DFT results

## Mo(C6H6)2 adsorption on OH- and H-covered Si(100)-2×1, one OH and one H per dimer, all OH on the same side of the row, adsorbed as the whole molecule, 0.85 per square nanometre
r2SCAN+rVV10 results
remark: the gap nearly closes, so it's sensitive to the cell and method
min. nonbonded d(Mo···H), Mo in adsorbate, H in surface: 2.72 angstrom
largest Δr(Mo–C) upon adsorption: 0.025 angstrom

## Mo(C6H6)2 adsorbed on TiN(111), with a full layer of O in the places of the next N, and H on one O in three, coverage 1.08 per nm², intact
r2SCAN+rVV10 results
remark: an idealized termination
min. nonbonded d(Mo···H), Mo in adsorbate, H in surface: 2.94 angstrom
largest Δr(Mo–C) upon adsorption: 0.026 angstrom